Simulation summary

AlS (aluminum sulfide) in P6$_3$/mmc, no. 194
functional: Boltzmann equation in r2SCAN+rVV10
coherence fraction κ$_C$/(κ$_P$ + κ$_C$) at 300 K from r2SCAN BTE calculations: 0.00 %
maximum-to-minimum directional phonon thermal conductivity ratio at 300 K from vdW-corrected r²SCAN: 19.0
lattice thermal conductivity along the least conductive direction at 300 K (BTE, r2SCAN): 3.05 W/m·K
r2SCAN+vdW average phonon linewidth-to-frequency ratio at 300 K: 0.6 %
direction-averaged lattice contribution to the thermal conductivity at 300 K from Boltzmann transport theory at the r2SCAN level: 39.62 W/m·K

SrSbO$_2$Cl in Cmcm, no. 63
functional: Boltzmann equation in r2SCAN+rVV10
coherence fraction κ$_C$/(κ$_P$ + κ$_C$) at 300 K from r2SCAN BTE calculations: 3.12 %
lattice thermal conductivity anisotropy ratio κ$_{max}$/κ$_{min}$ at 300 K (BTE, r2SCAN): 4.32
lattice thermal conductivity along the least conductive direction at 300 K (BTE, r2SCAN): 2.23 W/m·K
r2SCAN Boltzmann-equation mean phonon linewidth relative to frequency at 300 K: 2.04 %
direction-averaged lattice contribution to the thermal conductivity at 300 K from Boltzmann transport theory at the r2SCAN level: 5.28 W/m·K

Mg$_4$Te$_3$Se in P$\bar{4}$m2, no. 115
functional: Boltzmann equation in r2SCAN+rVV10
coherence fraction κ$_C$/(κ$_P$ + κ$_C$) at 300 K from r2SCAN BTE calculations: 0.72 %
lattice thermal conductivity anisotropy ratio κ$_{max}$/κ$_{min}$ at 300 K (BTE, r2SCAN): 1.24
lattice thermal conductivity along the least conductive direction at 300 K (BTE, r2SCAN): 8.70 W/m·K
r2SCAN Boltzmann-equation mean phonon linewidth relative to frequency at 300 K: 0.78 %
mean phonon thermal conductivity κ$_{ph}$ at 300 K calculated using r2SCAN with van der Waals corrections: 10.1 W/m·K

Li$_5$AlO$_4$ (lithium aluminum oxide) in Pmmn, no. 59
functional: Boltzmann equation in r2SCAN
coherence fraction κ$_C$/(κ$_P$ + κ$_C$) at 300 K from r2SCAN BTE calculations: 7.74 %
lattice thermal conductivity anisotropy ratio κ$_{max}$/κ$_{min}$ at 300 K (BTE, r2SCAN): 1.35
lattice thermal conductivity along the least conductive direction at 300 K (BTE, r2SCAN): 7.70 W/m·K
r2SCAN Boltzmann-equation mean phonon linewidth relative to frequency at 300 K: 2.32 %
average lattice thermal conductivity at 300 K (r2SCAN): 9.07 W/m·K

Ho$_3$VO$_6$ (holmium vanadium oxide) in R$\bar{3}$, no. 148
functional: Boltzmann equation in r2SCAN
coherence fraction κ$_C$/(κ$_P$ + κ$_C$) at 300 K from r2SCAN BTE calculations: 13.29 %
r2SCAN Boltzmann-equation mean phonon linewidth relative to frequency at 300 K: 2.87 %

CaGa$_2$S$_4$ (calcium gallium sulfide) in P2$_1$/c, no. 14
functional: Boltzmann equation in r2SCAN
coherence fraction κ$_C$/(κ$_P$ + κ$_C$) at 300 K from r2SCAN BTE calculations: 45.24 %
average frequency-normalised phonon broadening at 300 K at the r2SCAN level: 4.0 %

Li2PbGeO4 in I-42m
functional: Boltzmann equation in r2SCAN
coherence fraction κ$_C$/(κ$_P$ + κ$_C$) at 300 K from r2SCAN BTE calculations: 18.00 %
lattice thermal conductivity anisotropy ratio κ$_{max}$/κ$_{min}$ at 300 K (BTE, r2SCAN): 1.42
lattice thermal conductivity along the least conductive direction at 300 K (BTE, r2SCAN): 1.92 W/m·K
average frequency-normalised phonon broadening at 300 K at the r2SCAN level: 5.6 %
average lattice thermal conductivity at 300 K (r2SCAN): 2.45 W/m·K

Gd$_3$YV$_4$O$_{16}$ (gadolinium yttrium vanadium oxide) in C222, no. 21
functional: Boltzmann equation in r2SCAN
coherence fraction κ$_C$/(κ$_P$ + κ$_C$) at 300 K from r2SCAN BTE calculations: 9.00 %
r2SCAN Boltzmann-equation mean phonon linewidth relative to frequency at 300 K: 2.20 %

CuIn5Se8 in P-42m
functional: Boltzmann equation in r2SCAN
coherence fraction κ$_C$/(κ$_P$ + κ$_C$) at 300 K from r2SCAN BTE calculations: 2.99 %
lattice thermal conductivity anisotropy ratio κ$_{max}$/κ$_{min}$ at 300 K (BTE, r2SCAN): 1.14
lattice thermal conductivity along the least conductive direction at 300 K (BTE, r2SCAN): 3.26 W/m·K
r2SCAN Boltzmann-equation mean phonon linewidth relative to frequency at 300 K: 1.40 %
average lattice thermal conductivity at 300 K (r2SCAN): 3.56 W/m·K

Pb$_2$TeO$_5$ in C2/c, no. 15
functional: Boltzmann equation in r2SCAN
coherence fraction κ$_C$/(κ$_P$ + κ$_C$) at 300 K from r2SCAN BTE calculations: 26.28 %
lattice thermal conductivity anisotropy ratio κ$_{max}$/κ$_{min}$ at 300 K (BTE, r2SCAN): 1.84
r2SCAN phonon thermal conductivity κ$_{ph}$ in the direction of poorest heat conduction at 300 K: 1.03 W/m·K
r2SCAN Boltzmann-equation mean phonon linewidth relative to frequency at 300 K: 5.11 %
direction-averaged lattice contribution to the thermal conductivity at 300 K from Boltzmann transport theory at the r2SCAN level: 1.39 W/m·K

BaDy$_2$PdO$_5$ (barium dysprosium palladium oxide) in P4/mbm, no. 127
functional: Boltzmann equation in r2SCAN
coherence fraction κ$_C$/(κ$_P$ + κ$_C$) at 300 K from r2SCAN BTE calculations: 14.22 %
lattice thermal conductivity anisotropy ratio κ$_{max}$/κ$_{min}$ at 300 K (BTE, r2SCAN): 1.33
r2SCAN phonon thermal conductivity κ$_{ph}$ in the direction of poorest heat conduction at 300 K: 2.90 W/m·K
r2SCAN Boltzmann-equation mean phonon linewidth relative to frequency at 300 K: 3.06 %
direction-averaged lattice contribution to the thermal conductivity at 300 K from Boltzmann transport theory at the r2SCAN level: 3.22 W/m·K

CdZn$_2$O$_3$ (cadmium zinc oxide) in Cc, no. 9
functional: Boltzmann equation in r2SCAN
coherence fraction κ$_C$/(κ$_P$ + κ$_C$) at 300 K from r2SCAN BTE calculations: 2.11 %
lattice thermal conductivity anisotropy ratio κ$_{max}$/κ$_{min}$ at 300 K (BTE, r2SCAN): 1.19
lattice thermal conductivity along the least conductive direction at 300 K (BTE, r2SCAN): 9.23 W/m·K
average frequency-normalised phonon broadening at 300 K at the r2SCAN level: 1.0 %
average lattice thermal conductivity at 300 K (r2SCAN): 10.18 W/m·K

Gd$_3$AuO$_6$ (gadolinium gold oxide) in P$\bar{1}$, no. 2
functional: Boltzmann equation in r2SCAN
coherence fraction κ$_C$/(κ$_P$ + κ$_C$) at 300 K from r2SCAN BTE calculations: 4.88 %
average frequency-normalised phonon broadening at 300 K at the r2SCAN level: 3.3 %

Mg$_3$CdS$_4$ (magnesium cadmium sulfide) in P$\bar{4}$3m, no. 215
functional: Boltzmann equation in r2SCAN
coherence fraction κ$_C$/(κ$_P$ + κ$_C$) at 300 K from r2SCAN BTE calculations: 1.82 %
lattice thermal conductivity anisotropy ratio κ$_{max}$/κ$_{min}$ at 300 K (BTE, r2SCAN): 1.00
lattice thermal conductivity along the least conductive direction at 300 K (BTE, r2SCAN): 12.86 W/m·K
r2SCAN Boltzmann-equation mean phonon linewidth relative to frequency at 300 K: 0.93 %
direction-averaged lattice contribution to the thermal conductivity at 300 K from Boltzmann transport theory at the r2SCAN level: 12.86 W/m·K

BaLa4Cu4FeO13 in P4/m
functional: Boltzmann equation in r2SCAN
coherence fraction κ$_C$/(κ$_P$ + κ$_C$) at 300 K from r2SCAN BTE calculations: 20.78 %
r2SCAN Boltzmann-equation mean phonon linewidth relative to frequency at 300 K: 3.66 %

Ba$_2$HfO$_4$ (barium hafnium oxide) in I4/mmm, no. 139
functional: Boltzmann equation in r2SCAN
coherence fraction κ$_C$/(κ$_P$ + κ$_C$) at 300 K from r2SCAN BTE calculations: 6.35 %
lattice thermal conductivity anisotropy ratio κ$_{max}$/κ$_{min}$ at 300 K (BTE, r2SCAN): 1.41
lattice thermal conductivity along the least conductive direction at 300 K (BTE, r2SCAN): 3.56 W/m·K
average frequency-normalised phonon broadening at 300 K at the r2SCAN level: 3.1 %
average lattice thermal conductivity at 300 K (r2SCAN): 4.52 W/m·K

Mg$_2$GaAsN$_4$ in Pmn2$_1$, no. 31
functional: Boltzmann equation in r2SCAN
coherence fraction κ$_C$/(κ$_P$ + κ$_C$) at 300 K from r2SCAN BTE calculations: 0.38 %
lattice thermal conductivity anisotropy ratio κ$_{max}$/κ$_{min}$ at 300 K (BTE, r2SCAN): 1.46
lattice thermal conductivity along the least conductive direction at 300 K (BTE, r2SCAN): 45.71 W/m·K
r2SCAN Boltzmann-equation mean phonon linewidth relative to frequency at 300 K: 0.52 %
average lattice thermal conductivity at 300 K (r2SCAN): 59.2 W/m·K

MgZnGe2As4 in I-4
functional: Boltzmann equation in r2SCAN+rVV10
coherence fraction κ$_C$/(κ$_P$ + κ$_C$) at 300 K from r2SCAN BTE calculations: 0.65 %
lattice thermal conductivity anisotropy ratio κ$_{max}$/κ$_{min}$ at 300 K (BTE, r2SCAN): 1.04
lattice thermal conductivity along the least conductive direction at 300 K (BTE, r2SCAN): 13.58 W/m·K
r2SCAN Boltzmann-equation mean phonon linewidth relative to frequency at 300 K: 0.71 %
mean phonon thermal conductivity κ$_{ph}$ at 300 K calculated using r2SCAN with van der Waals corrections: 13.8 W/m·K

Ca$_6$HfS$_8$ (calcium hafnium sulfide) in Fm$\bar{3}$m, no. 225
functional: Boltzmann equation in r2SCAN
coherence fraction κ$_C$/(κ$_P$ + κ$_C$) at 300 K from r2SCAN BTE calculations: 6.37 %
lattice thermal conductivity anisotropy ratio κ$_{max}$/κ$_{min}$ at 300 K (BTE, r2SCAN): 1.00
r2SCAN phonon thermal conductivity κ$_{ph}$ in the direction of poorest heat conduction at 300 K: 5.46 W/m·K
r2SCAN Boltzmann-equation mean phonon linewidth relative to frequency at 300 K: 0.96 %
direction-averaged lattice contribution to the thermal conductivity at 300 K from Boltzmann transport theory at the r2SCAN level: 5.46 W/m·K

zinc-blende AlAs in F$\bar{4}$3m, no. 216
functional: Boltzmann equation in r2SCAN
coherence fraction κ$_C$/(κ$_P$ + κ$_C$) at 300 K from r2SCAN BTE calculations: 0.32 %
lattice thermal conductivity anisotropy ratio κ$_{max}$/κ$_{min}$ at 300 K (BTE, r2SCAN): 1.00
lattice thermal conductivity along the least conductive direction at 300 K (BTE, r2SCAN): 102.14 W/m·K
r2SCAN Boltzmann-equation mean phonon linewidth relative to frequency at 300 K: 0.28 %
direction-averaged lattice contribution to the thermal conductivity at 300 K from Boltzmann transport theory at the r2SCAN level: 102.14 W/m·K
lab value: thermal conductivity = 0.91 W/(cm K)

BiIn$_3$Te$_2$ (bismuth indium telluride) in I4/mmm, no. 139
functional: Boltzmann equation in r2SCAN+rVV10
coherence fraction κ$_C$/(κ$_P$ + κ$_C$) at 300 K from r2SCAN BTE calculations: 6.37 %
r2SCAN+vdW average phonon linewidth-to-frequency ratio at 300 K: 3.7 %

14H-SiC
functional: Boltzmann equation in r2SCAN
coherence fraction κ$_C$/(κ$_P$ + κ$_C$) at 300 K from r2SCAN BTE calculations: 0.52 %
r2SCAN Boltzmann-equation mean phonon linewidth relative to frequency at 300 K: 0.14 %
direction-averaged lattice contribution to the thermal conductivity at 300 K from Boltzmann transport theory at the r2SCAN level: 339.12 W/m·K
r²SCAN κ$_l$,avg at T = 300 K and grain size d = 20 nm: 30.5 W/m·K
lab value: SiC (phase not stated): thermal conductivity = 4.9 W/(cm K) (substrate)

Sr3(BO3)As in P63/mmc
functional: Boltzmann equation in r2SCAN
coherence fraction κ$_C$/(κ$_P$ + κ$_C$) at 300 K from r2SCAN BTE calculations: 5.09 %
κ$_{ph}$ anisotropy (most conductive over least conductive direction) at T = 300 K in r2SCAN: 1.16
r2SCAN phonon thermal conductivity κ$_{ph}$ in the direction of poorest heat conduction at 300 K: 2.56 W/m·K
average frequency-normalised phonon broadening at 300 K at the r2SCAN level: 2.2 %
direction-averaged lattice contribution to the thermal conductivity at 300 K from Boltzmann transport theory at the r2SCAN level: 2.83 W/m·K

Sc$_4$SeS$_5$ in C2/m, no. 12
functional: Boltzmann equation in r2SCAN
coherence fraction κ$_C$/(κ$_P$ + κ$_C$) at 300 K from r2SCAN BTE calculations: 4.00 %
lattice thermal conductivity anisotropy ratio κ$_{max}$/κ$_{min}$ at 300 K (BTE, r2SCAN): 3.07
lattice thermal conductivity along the least conductive direction at 300 K (BTE, r2SCAN): 2.70 W/m·K
r2SCAN Boltzmann-equation mean phonon linewidth relative to frequency at 300 K: 1.40 %
average lattice thermal conductivity at 300 K (r2SCAN): 5.23 W/m·K